DFT results

1. ScYO3(100) [#12], 17.5 Å film: PBEsol surface energy 0.9 J/m²
2. B2 muriate of potash(110) [#221], 10.6 Å film: LDA (remark: doubtful: it includes the strain energy of another functional's geometry) surface energy 0.3 J/m² [measured: KCl (Fm-3m): mean surface energy = 0.11 J/m² (298 K)]
3. PtNiAl2 [P21], (100) surface, 4.7 Å film: PBEsol surface energy 1.8 J/m²
4. LuYNi2In(010) [#38], 5.7 Å film: MACE-MPA-0 (machine-learned potential) surface energy 1.2 J/m²
5. In2Ga2AlAs5(010) [#8], 4.1 Å film: SCAN (remark: doubtful: it includes the strain energy of another functional's geometry) surface energy 0.5 J/m²
6. Tl3AsSe2S(010) [#8], 14.4 Å film: r2SCAN surface energy 0.2 J/m²
7. HfTiO4 [Pc], (010) surface, 9.8 Å film: MACE-MPA-0+D3(BJ) (machine-learned potential) surface energy 1.1 J/m²
8. Si2CGe(100) [#31], 4.9 Å film: PBE+D3(BJ) (remark: doubtful: it includes the strain energy of another functional's geometry) surface energy 1.2 J/m²